First-principles data

compound  symmetry  case  theory  remark  result
Pb2SnCdTe4  R3m  R3m order with 20% unlike pairs  LDA  doubtful: it includes the strain energy of another functional's geometry  energy relative to the ordered R3̄m structure 1.925 meV atom⁻¹
Ca₂RhO₄  #139  -  WC  -  magnetic moment per atom 0.15 μB/atom
NpF₃  #176  -  HISS  -  conduction-band effective mass 0.67 m_0
TaZrW₂C₄  #10  -  PET-OMAD-S (machine-learned potential)  without LO-TO splitting  top zone-centre optical mode 721 1/cm
AuHg₂AlS₄  #121  keeping the AgHg₂AlS₄ lattice  LDA  -  computed bandgap 0.00 eV
HfAuMn  #107  -  PBEsol  not the ground state  magnetic moment per atom 0.00 μB/atom
CaYB2O6  R-3  -  OFR2  -  E_form -2.76 eV atom⁻¹
Pb₃WO₆  #225  at p = 1.5 GPa  LDA  -  cell volume per atom 15.1 A^3/atom